{"compound": "CaCdH6Ru", "space_group": "#8", "system": "on the lattice of BaRuCdH6", "method": "DFT-LDA", "computed minimum direct band gap [eV]": 1.387}
{"compound": "Pb3Sn2SeTe4", "space_group": "I4mm", "system": "-1.2% uniaxial strain along [100]", "method": "r2SCAN meta-GGA", "remark": "doubtful: the cell may not be fully relaxed", "lowest ω_opt(Γ) (< 0 if imaginary) [1/cm]": -43.10}
{"compound": "HgP2", "space_group": "#33", "method": "DFT (PBEsol)", "enthalpy of formation [eV/atom]": -0.01}
{"compound": "S2Sn", "space_group": "#227", "method": "HSE06 hybrid DFT", "cell parameter a [Å]": 10.42, "D_calc [g/cc]": 4.288, "mean nearest-neighbor separation [Å]": 2.567, "smallest first-neighbour distance of tin [Å]": 2.567, "longest Sn bond length in the first coordination shell [Å]": 2.567, "experiment": "S2Sn (hexagonal, P-3m1): density 4.5 g/cm³"}
{"compound": "Co2GaNb", "space_group": "#139", "method": "PBEsol+DMFT", "largest long-lived d-shell local moment in the paramagnetic state [μ_B]": 0.573, "instantaneous d-shell moment (maximum over sites) [μ_B]": 1.698, "quasiparticle mass renormalisation": 2.049}
{"compound": "In4NAs2Sb", "space_group": "I-42m", "system": "at 0.5 GPa", "method": "DFT (PBEsol)", "cell volume per atom [A^3/atom]": 25.3}
{"compound": "AgCs3Rb2Sb2", "space_group": "#166", "method": "N12", "remark": "doubtful: it includes the strain energy of another functional's geometry", "enthalpy of formation [eV/atom]": -0.25}
{"compound": "AgGa2NaS2Te2", "space_group": "#5", "method": "MACE-MPA-0+D3(BJ) (machine-learned potential)", "incompressibility [GPa]": 35}
{"compound": "AuCs3K2Sb2", "space_group": "#166", "method": "DFT (PBEsol)", "static k value": 13.9}
{"compound": "Cd3HgTe4", "space_group": "#6", "method": "r²SCAN+rVV10", "cell volume per atom [A^3/atom]": 34.7}
{"compound": "N2Sn2Sr", "space_group": "#166", "method": "optB86b-vdW", "cell volume per atom [A^3/atom]": 19.0}
{"compound": "TiWCoCu", "space_group": "Pmmm", "method": "r2SCAN meta-GGA", "electronic density of states near the Fermi level (within about 0.4 eV) [states/eV per atom]": 0.853, "highest Gamma-point phonon wavenumber of the calculated cell [1/cm]": 334.8}
{"compound": "CaCrF6", "space_group": "R-3", "method": "r2SCAN meta-GGA", "remark": "without LO-TO splitting", "maximum zone-center phonon frequency (no LO-TO splitting) [1/cm]": 633}
{"compound": "Ca6Se3TeS2", "space_group": "C2/m", "method": "DFT (PBEsol)", "remark": "without LO-TO splitting", "maximum zone-center phonon frequency (no LO-TO splitting) [1/cm]": 255}
{"compound": "Ba3O7Ti2", "space_group": "#42", "system": "at 7.5 GPa", "method": "DFT (PBEsol)", "cell volume per atom [A^3/atom]": 13.3}
{"compound": "CoPt7", "space_group": "#139", "method": "MACE-MPA-0 (machine-learned potential)", "shear modulus (VRH average) [GPa]": 74.21, "VRH Young's modulus [GPa]": 203.1, "elastic modulus C11 [GPa]": 326.3, "elastic modulus C12 [GPa]": 226.5, "elastic modulus C13 [GPa]": 221.7, "elastic modulus C33 [GPa]": 325.7}